compound & symmetry & method & remark & calculated onset above band gap [eV] & onset of direct absorption at 10 per μm [eV] & direct absorption at 589 nm [per μm] & efficiency of an ideal solar cell 0.5 μm thick by direct absorption [%] \\
\hline
sodium trithiocarbonate & No. 15 & r2SCAN shifted to the HSE06 gap & - & 0.61 & 3.39 & 0.00 & 5.4 \\
Ac4PdO7 & No. 12 & r2SCAN shifted to the HSE06 gap & - & 0.36 & 3.56 & 0.00 & 9.4 \\
Na2MnSn2S6 & No. 12 & r2SCAN shifted to the HSE06 gap & - & 0.18 & 3.78 & 1.8 & 19.1 \\
Li2ZrTiRh2Sn2 & P-4m2 & r2SCAN shifted to the HSE06 gap & - & 0.40 & 2.05 & 19 & 19.4 \\
Ce3NpO8 & No. 166 & r2SCAN shifted to the HSE06 gap & - & 0.00 & 2.12 & 8.9 & 24.4 \\
Li3Pm3ZrSe8 & R-3m & r2SCAN+rVV10 shifted to the HSE06 gap & 4f levels left out & 0.55 & 2.88 & 0.33 & 13.6 \\
C10H10N8 & P21/c & r2SCAN+rVV10 shifted to the HSE06 gap & - & 0.03 & 2.19 & 0.00 & 19.2 \\
Na2TlCrBr6 & R3 & r2SCAN+U+rVV10 shifted to the HSE06 gap & - & 0.13 & 2.59 & 0.00 & 10.1 \\
Rb3ScPu2S6 & C2/m & r2SCAN+rVV10 shifted to the HSE06 gap & - & 0.05 & 3.20 & 0.00 & 11.0 \\
ZnGaAlTe4 & I-4 & r2SCAN shifted to the HSE06 gap + SOC & - & 0.67 & 2.68 & 0.00 & 10.8 \\
Y2GeAt2 & No. 166 & r2SCAN+rVV10 shifted to the HSE06 gap & - & 0.49 & 1.10 & 34 & 12.0 \\
Tl3Ce2NpS6 & No. 12 & r2SCAN+rVV10 shifted to the HSE06 gap & - & 0.15 & 3.16 & 0.00 & 10.8 \\
BaNbF6 & No. 166 & r2SCAN shifted to the HSE06 gap & - & 0.10 & 8.31 & 0.00 & 2.3 \\
CdIrF6 & R-3 & r2SCAN shifted to the HSE06 gap & - & 0.03 & 5.22 & 0.80 & 9.2 \\
bismuth tellurobromide & No. 186 & r2SCAN shifted to the HSE06 gap + SOC & - & 0.06 & 1.53 & 20 & 22.6 \\
NaLi2NpBr8 & No. 2 & r2SCAN+rVV10 shifted to the HSE06 gap & - & 0.10 & 2.03 & 14 & 29.7 \\